Simulation summary

The (110) surface of ZrVAg (P4/nmm) (8.6 Å film) was studied in DFT-PBEsol, where its density of states N(E) averaged over approximately E$_F$ ± 0.2 eV equals 1.148 states/eV per atom.